| Formula | Space group | Method | Mean electron mass [m_e] |
|---|---|---|---|
| VPS4 | P-1 | r2SCAN+rVV10 | 8.00 |